First-principles data

1. cubic diamond (C), Mg at a substitutional site, charge 0, spin 1, about C3v symmetry, nucleus: C with 4 C at 1.49 to 1.56 Å, 1.49 Å from the atom with the most spin, mean of 6 alike: PBEsol on HSE06 geometries (remark: not a gapped ground state in this method) A_iso(¹³C) -4.64 MHz, axial component b of the carbon-13 hyperfine tensor (A∥ = a + 2b) 1.11 MHz, net spin within the atom's Voronoi cell 0.013 electrons
2. 4H-SiC in P63mc, vacancy of Si, 4H polytype, charge -1, spin 3/2, on the hexagonal site of Si, about C3v symmetry, nucleus: C with 4 Si at 1.88 to 1.90 Å, 2.96 Å from the atom with the most spin, mean of 3 alike: PBEsol on HSE06 geometries A_iso(¹³C) 4.07 MHz, axial component b of the carbon-13 hyperfine tensor (A∥ = a + 2b) 1.15 MHz, net spin within the atom's Voronoi cell 0.032 electrons